First-principles data

DFT-PBE run on Cu3Ga in P63/mmc finished: ΔHf = -0.10 eV/atom
r2SCAN+rVV10 run on Hf2S2TeSe in Cm, 1 + 1 superlattice (remark: doubtful: it includes the strain energy of another functional's geometry) finished: ΔHf = -1.56 eV/atom